{"formula": "ordered Ta0.5Nb0.5V2", "sg": "F-43m", "xc": "r2SCAN", "elastic constant (C11) [GPa]": 236, "elastic constant (C12) [GPa]": 185, "elastic constant (C44) [GPa]": 21.6}
{"formula": "Y3Rh4Zn4", "sg": "Immm", "xc": "r2SCAN", "electrons per atom (filled shells, Y 4d)": 2.1, "band centre from the Fermi level (filled shells, Y 4d) [eV]": -2.62, "electrons per atom (filled shells, Rh 4d)": 8.7, "band centre from the Fermi level (filled shells, Rh 4d) [eV]": -2.32, "electrons per atom (filled shells, Zn 3d)": 9.9, "band centre from the Fermi level (filled shells, Zn 3d) [eV]": -7.32}